Formula	Space group	System	Functional	Remark	Result
bare TiN(100)	-	C atom (in C4H10Al; bonded to 3 H and C; one of 2 alike) of the adsorbed product of the step AlEt3 → AlEt2* + Et*, coverage 0.86 per nm²	r²SCAN ΔSCF on r²SCAN+rVV10 geometries	not checked against measurements; the product may have lower forms; the hole is probably overscreened in this small cell	core-level C 1s binding-energy shift (relative to C bonded to 3 H and C in gaseous AlEt3, after adding the adsorbate-free surface's work function) -2.18 eV; final-state (screening) part of the C 1s shift (relative to C bonded to 3 H and C in gaseous AlEt3, after adding the adsorbate-free surface's work function) -1.82 eV
4H-SiC	P63mc	Be on C's site, 4H polytype, charge -2, on the C site with 4 Si at 1.89 Å, atom: C with 4 Si at 1.84 to 1.91 Å, 3.1 Å from the defect	PBEsol ΔSCF on r²SCAN geometries	such values missed their lab check; metastable, as the same atoms form a lower defect	C 1s binding energy shift with respect to the corresponding site in the pristine bulk -0.95 eV; C 1s core-level binding energy shift relative to the average over C sites in the perfect crystal -0.92 eV